Calculations on an N atom (bonded to 3 C; one of 2 alike) of intact adsorbed 1,3-dimethylimidazol-2-ylidene on CH3-functionalized a-SiO2 with 4.1 Si-CH3 sites per nm² (surface coverage 0.69 nm⁻²) with r²SCAN on r²SCAN+rVV10 geometries (remark: one small patch, and a learned potential made the glass) yield a ground-state q_Bader(N) of -1.32 e, a Bader charge on N in the core-hole state, including the charge of the hole of -1.21 e and an adsorbate Bader electron gain in the core-hole state (overstates charge transfer) of 0.16.
With ωB97M-V//ωB97X-D3(BJ), we obtain for the gas-phase abstraction MoF6 + H → MoF5 + HF (remark: this method missed its lab check on activation energies) a H(TS) − H(separated reactants) at 298 K on the doublet (S = 1/2) surface of 35.1 kJ mol⁻¹.
Calculations on an F atom (bonded to In of the surface; F-surface In 2.15 Å) of reacted ClF3 (split into ClF2O (with O from the slab, on In) and F (on In)) on OH-terminated amorphous InGaZnO4 (6.9 OH nm⁻²) (surface coverage 0.86 nm⁻²) with HSE06 ΔSCF on r²SCAN+rVV10 geometries (remark: its lab check passed, but had no case like this; one small patch, and a learned potential made the glass; the surface is metastable, as it has a lower form; other products may be lower) yield a F 1s BE (vs. E_vac of the adsorbate-free surface, one-point calibration to experiment) of 688.16 eV.
Calculations on Ni at the Σ9 (114)[1-10] symmetric tilt grain boundary in bcc Mo (one solute atom per 0.84 nm²) with r2SCAN (remark: not checked against measurements) yield a solute segregation energy at the fracture surface, lowest-energy site of both surfaces, relative to a substitutional site in bulk Mo (negative means attraction to the surface) of -1.52 eV.
Calculations on an Al atom (bonded to 3 Cl, and to Co of the surface) of intact adsorbed AlCl3 on Si-terminated bare CoSi2(111) surface (outermost trilayer Si-Co-Si) (surface coverage 0.91 nm⁻²) with RPBE ΔSCF on r²SCAN+rVV10 geometries (remark: its lab check passed, but had no case like this; its calibration, in a metal, may not carry over) yield an E_B(Al 2p3/2) (E_F = 0, calibrated to one experimental line) of 74.08 eV.
Calculations on a Ga atom (bonded to 4 O; 2.63 Å from the defect) at interstitial H (charge -1; as a hydroxyl; nearest metals Ga at 2.3 Å, In at 2.5 Å, Ga at 2.6 Å, In at 2.8 Å and Ga at 2.9 Å) in amorphous In-Ga-Zn oxide (In:Ga:Zn = 1:2:1) with HSE06 on r²SCAN geometries (remark: such values missed their lab check; a learned potential made the glass; it may ionize in a larger cell; metals trap two of the electrons, and in HSE06 such forms are almost never as stable as charge +1; includes a lasting rearrangement of the glass) yield a NQCC C_Q for Ga-71 of -17.1 MHz.
Calculations on gaseous MoClBr3 (name: tribromochloromolybdenum) with binary-encounter-Bethe (BEB) theory on Hartree-Fock orbitals with an ωB97M-V threshold (remark: not checked against measurements; Hartree-Fock's electronic state may differ from DFT's) yield a total electron-impact ionization cross section at 10 eV of 0.203 Å², a total electron-impact ionization cross section at 12 eV of 0.618 Å², a total electron-impact ionization cross section at 15 eV of 2.88 Å², a total electron-impact ionization cross section at 20 eV of 7.66 Å², a total electron-impact ionization cross section at 30 eV of 13.4 Å² and a total electron-impact ionization cross section at 50 eV of 17.6 Å².
Calculations on carbon incorporated interstitially at the boundary between (011) twins in the C54 phase of TiSi2 (3.53 nm⁻² solute, setting a < b < c) with PBEsol + Landauer transport (remark: the same calculation in r2SCAN missed its lab check on pure metals' clean boundaries) yield an impurity-induced excess boundary resistance (resistance × area) of 1.23 fΩ m², a specific resistance of 2.01 fΩ m², an average probability of electron reflection of 55.1 % and a Landauer conductance per unit area of 0.2745 ×10¹⁵ S/m².
With r²SCAN + a Boltzmann size-effect model, we obtain for delta-Al3Pd2 ((11-20) single crystal, in-plane transport perpendicular to [0001], fully diffuse surface scattering (p = 0)) (remark: not checked against measurements; its bulk resistivity comes from a calculation that missed its lab check) a ρ_film (5 nm, 295 K) of 14.8 micro-ohm cm, a ρ_film (10 nm, 295 K) of 10.8 micro-ohm cm and a ρ_film (20 nm, 295 K) of 8.38 micro-ohm cm.
With ωB97M-V//ωB97X-D3(BJ), we obtain for gaseous FeCl(CO) (name: carbonylchloroiron) an energy of the relaxed cation relative to the cation at the neutral geometry of -0.79 eV.
Calculations on an O atom (bonded to 4 In; 3.57 Å from the defect) at an O vacancy holding one H (charge +1; as H on metal; the missing O was bonded to 3 In; nearest metals In at 2.1 Å, In at 2.3 Å, In at 2.4 Å, In at 2.9 Å and Zn at 3.2 Å) in amorphous In-Ga-Zn oxide (In:Ga:Zn = 10:1:1) with r2SCAN (remark: not checked against measurements; a learned potential made the glass; without the cell's charged background, about 0.2 eV higher per unit of positive charge; with the core hole its sign may differ) yield a ΔE_B(O 1s, initial state) with respect to the pristine-film O average of 0.40 eV and an initial-state O 1s core-level binding energy shift relative to the same atom in the defect-free structure of 0.13 eV.
Calculations on one H2 molecule on free-standing graphene with a single C vacancy with r²SCAN+rVV10 (remark: r2SCAN+rVV10 missed its lab check on the few such cases measured; one such state, which may not be the lowest) yield an energy relative to the free gas (dissociated and chemisorbed) of -3.24 eV.